Calculated properties

DFT-r2SCAN gives CuFrO2 in Cmcm a distance to the next valence band of 0.02 eV. DFT-r2SCAN gives CsHgKO2 in I4mm a distance to the next valence band of 0.00 eV. r2SCAN+rVV10 predicts that Br6GaNa2Sc in R3 has a distance to the next valence band of 1.05 eV. r2SCAN+rVV10 gives C12H10Br4 in P-1 a distance to the next valence band of 0.09 eV. DFT-r2SCAN gives fresnoite (Ba2O8Si2Ti) a distance to the next valence band of 0.00 eV. DFT-r2SCAN gives double half-Heusler FeNiSb2Ti2 a distance to the next valence band of 0.00 eV. r2SCAN+rVV10 gives KGaZrCl6 in P42nm a distance to the next valence band of 0.00 eV. r2SCAN+rVV10 predicts that Cl3LiRb2 in Cmcm has a distance to the next valence band of 0.00 eV. r2SCAN+rVV10 predicts that C17H9Cl2NO3Zn in P-1 has a distance to the next valence band of 0.07 eV. r2SCAN+rVV10 gives DyHI2 in R3m a distance to the next valence band of 0.34 eV. r2SCAN+rVV10 gives Cl6DyRbSr in P-31c a distance to the next valence band of 0.00 eV. r2SCAN+rVV10 gives Cl2H6N2 in Pa-3 a distance to the next valence band of 0.00 eV. DFT-r2SCAN gives AgAlS4Sn in I-4 a distance to the next valence band of 0.19 eV. r2SCAN+rVV10 gives Br7CsK2Sn2 in Imm2 a distance to the next valence band of 0.44 eV. DFT-r2SCAN gives Al3CaLiN4 in I41/a a distance to the next valence band of 0.00 eV. r2SCAN+rVV10 gives C9H18N2O3S in P21 a distance to the next valence band of 0.00 eV. DFT-r2SCAN gives K2ZnSiO4 in Pca21 a distance to the next valence band of 0.00 eV. r2SCAN+rVV10 predicts that C2H8N10O4 in P21/c has a distance to the next valence band of 0.00 eV. r2SCAN+rVV10 gives N2O3 in P212121 a distance to the next valence band of 0.00 eV. r2SCAN+rVV10 predicts that Sr3Se2S in Immm has a distance to the next valence band of 0.00 eV. r2SCAN+rVV10 gives As2BK3 in C2/c a distance to the next valence band of 0.01 eV. r2SCAN+rVV10 gives F3GeHg in P-1 a distance to the next valence band of 2.43 eV. DFT-r2SCAN gives Ir2O12S3 in R-3 a distance to the next valence band of 0.00 eV. DFT-r2SCAN gives F7FrRb2Si in P4/mbm a distance to the next valence band of 0.00 eV. r2SCAN+rVV10 gives K3PrSe6Tm2 in C2/m a distance to the next valence band of 0.00 eV. r2SCAN+rVV10 predicts that CsS8Y5 in C2/m has a distance to the next valence band of 0.00 eV. r2SCAN+rVV10 predicts that Ho2K3NdS6 in C2/m has a distance to the next valence band of 0.00 eV. r2SCAN+rVV10 gives Al2Se4Te in I4/m a distance to the next valence band of 0.96 eV. DFT-r2SCAN predicts that Li5GaGe2O8 in P21 has a distance to the next valence band of 0.00 eV. r2SCAN+rVV10 predicts that C17H18N2S2 in P-1 has a distance to the next valence band of 0.03 eV. DFT-r2SCAN gives CsK4O6Re in C2/m a distance to the next valence band of 0.04 eV. r2SCAN+rVV10 predicts that C16H14Br2S2 in P1 has a distance to the next valence band of 0.05 eV.